First-principles data

| Formula | Symmetry | Case | Functional | Remark | Result |
|---|---|---|---|---|---|
| RhZrTi4 | P4/mmm | at the lattice parameters of Hf4ZrRh | r²SCAN | - | mean density of states in a window of roughly ±0.2 eV centred on EF 1.141 states/eV per atom; direction-averaged ωp 2.878 eV; basal-plane Drude plasma energy ħω_p 3.337 eV; Drude ħω_p (c-axis component) 1.602 eV; ρ0λ averaged over transport directions 16.81 10⁻¹⁶ Ω m²; ρλ perpendicular to the c-axis 12.50 10⁻¹⁶ Ω m² |
| B4N3As | P3m1 | ε_biax = +1.2% in the (0001) plane | GGA-PBEsol | - | mean density of states in a window of roughly ±0.2 eV centred on EF 0.175 states/eV per atom; average in-plane stress (tensile positive) 1.683 GPa |
| GaPdCaSr | Amm2 | - | HSE06 | - | mean density of states in a window of roughly ±0.2 eV centred on EF 0.500 states/eV per atom; average electron speed at the Fermi level 5.527 10⁵ m/s |
| Ti4BN3 | R-3m | - | vdW-DF3-opt2 | - | mean density of states in a window of roughly ±0.2 eV centred on EF 0.354 states/eV per atom |
| MgAuTa2 | P4/mmm | at the lattice parameters of Ta2AuAl | r²SCAN | - | mean density of states in a window of roughly ±0.2 eV centred on EF 0.552 states/eV per atom; average electron speed at the Fermi level 5.621 10⁵ m/s; direction-averaged ωp 5.507 eV; basal-plane Drude plasma energy ħω_p 6.253 eV; Drude ħω_p (c-axis component) 3.575 eV; ρ0λ averaged over transport directions 9.842 10⁻¹⁶ Ω m² |
| Ti2CuAs3 | P-4m2 | at the lattice parameters of CuHf2As3 | r²SCAN+SOC | - | mean density of states in a window of roughly ±0.2 eV centred on EF 0.538 states/eV per atom |
| Pd2PtHf | I4/mmm | - | optB86b-vdW | - | mean density of states in a window of roughly ±0.2 eV centred on EF 0.400 states/eV per atom; average electron speed at the Fermi level 4.608 10⁵ m/s |
| CuNiRhTa | I-4m2 | - | r²SCAN+rVV10 | - | mean density of states in a window of roughly ±0.2 eV centred on EF 0.433 states/eV per atom; average electron speed at the Fermi level 4.914 10⁵ m/s |
| Sc2RuMg | P4/mmm | at 1.5 GPa | HSE06 | - | mean density of states in a window of roughly ±0.2 eV centred on EF 0.324 states/eV per atom; average electron speed at the Fermi level 4.776 10⁵ m/s |
| IrSi2 | Fm-3m | - | HISS | - | mean density of states in a window of roughly ±0.2 eV centred on EF 0.265 states/eV per atom; average electron speed at the Fermi level 10.45 10⁵ m/s |
| LaRhP | I41md | -2.4% uniaxial strain along [110] | r²SCAN+rVV10 | - | mean density of states in a window of roughly ±0.2 eV centred on EF 0.495 states/eV per atom; total energy per atom referenced to zero strain 4.391 meV per atom; axial stress under uniaxial loading (tensile positive) -2.982 GPa |
| Ni2CuSn | I4/mmm | - | MS2 | - | mean density of states in a window of roughly ±0.2 eV centred on EF 0.551 states/eV per atom; average electron speed at the Fermi level 5.215 10⁵ m/s |
| GaAlNAs | P2221 | - | r²SCAN | doubtful: the average over energy may be far from the value at the Fermi level itself, and can even change the other way | mean density of states in a window of roughly ±0.2 eV centred on EF 0.146 states/eV per atom |
| Cu5ScS | P4/mmm | - | HSE06 | - | mean density of states in a window of roughly ±0.2 eV centred on EF 0.356 states/eV per atom |
| TaGe2 | Fddd | - | LDA (VWN) | - | mean density of states in a window of roughly ±0.2 eV centred on EF 0.340 states/eV per atom |
| GaZrHf | P4/nmm | - | HSE06 | - | mean density of states in a window of roughly ±0.2 eV centred on EF 0.663 states/eV per atom |
| Zn2RuLa3 | P4/mmm | - | BEEF-vdW | - | mean density of states in a window of roughly ±0.2 eV centred on EF 1.142 states/eV per atom |
| TiIr2In | I4/mmm | on the lattice of HfIr2In | r²SCAN | - | mean density of states in a window of roughly ±0.2 eV centred on EF 0.285 states/eV per atom; average electron speed at the Fermi level 6.871 10⁵ m/s; Drude ħω_p (c-axis component) 7.592 eV; bulk resistivity × MFP, c direction 6.191 10⁻¹⁶ Ω m² |
| SnAuSb2 | Cmmm | pressure: 1 GPa | rev-vdW-DF2 | - | mean density of states in a window of roughly ±0.2 eV centred on EF 0.488 states/eV per atom; average electron speed at the Fermi level 9.096 10⁵ m/s |
| Cd3Nb | Pm-3m | at the lattice parameters of NbIr3 | HSE06 | - | mean density of states in a window of roughly ±0.2 eV centred on EF 0.257 states/eV per atom; average electron speed at the Fermi level 6.975 10⁵ m/s |
| Sn2Cu | Fm-3m | - | GGA-PBEsol | doubtful | mean density of states in a window of roughly ±0.2 eV centred on EF 0.498 states/eV per atom; average electron speed at the Fermi level 10.75 10⁵ m/s |
| Mg2NiCu3 | R-3m | - | TM | - | mean density of states in a window of roughly ±0.2 eV centred on EF 0.362 states/eV per atom |
| ordered Si2.5Ge0.5C2 | Cm | - | LDA | - | mean density of states in a window of roughly ±0.2 eV centred on EF 0.096 states/eV per atom |
| NiPtNb2 | P4/mmm | - | GGA-PBEsol | - | mean density of states in a window of roughly ±0.2 eV centred on EF 0.732 states/eV per atom; VRH shear modulus G 91.99 GPa; E_VRH 243.7 GPa; elastic stiffness c11 282.8 GPa; elastic stiffness c12 222.5 GPa; elastic stiffness c13 171.5 GPa |
| CdScS2 | R-3m | - | SCAN | - | mean density of states in a window of roughly ±0.2 eV centred on EF 0.691 states/eV per atom; average electron speed at the Fermi level 2.972 10⁵ m/s |
| Pd3Nb2 | Immm | uniaxial [010] strain of +3%, laterally clamped | GGA-PBEsol | - | mean density of states in a window of roughly ±0.2 eV centred on EF 0.734 states/eV per atom; total energy per atom referenced to zero strain 13.15 meV per atom; axial stress under uniaxial loading (tensile positive) 8.742 GPa |
| ScZrLa2Ge2 | Immm | - | vdW-DF2 | - | mean density of states in a window of roughly ±0.2 eV centred on EF 1.415 states/eV per atom |
| MoTa2Ti | Fm-3m | - | GGA-PBEsol | - | mean density of states in a window of roughly ±0.2 eV centred on EF 1.440 states/eV per atom; average electron speed at the Fermi level 4.603 10⁵ m/s; VRH shear modulus G 62.04 GPa; E_VRH 168.7 GPa; elastic stiffness c11 284.6 GPa; elastic stiffness c12 158.2 GPa |
| NiZrTi2 | P4/mmm | at the lattice parameters of Ti2NbNi | HISS | doubtful: it relaxed to a cell whose proportions differ from the given one's by over 8% | mean density of states in a window of roughly ±0.2 eV centred on EF 0.558 states/eV per atom; average electron speed at the Fermi level 3.733 10⁵ m/s |
| TiSe2 | R-3m | - | optB88-vdW | - | mean density of states in a window of roughly ±0.2 eV centred on EF 0.312 states/eV per atom; average electron speed at the Fermi level 3.609 10⁵ m/s |
| W3Mo3SnGe | R3 | - | mBEEF | - | mean density of states in a window of roughly ±0.2 eV centred on EF 0.481 states/eV per atom |
| Pt3Cr2 | I4/mmm | - | LDA | - | mean density of states in a window of roughly ±0.2 eV centred on EF 1.040 states/eV per atom; maximum site-projected spin moment 0.000 μ_B |